First-principles data

Formula; Symmetry; Theory; Remark; Energy of mixing from BaS3 and BaSe3 in the Aea2 structure [meV/atom]
Ba₂Se₅S; C2, No. 5; r2SCAN+D3(BJ); doubtful: it includes the strain energy of another functional's geometry; 24.22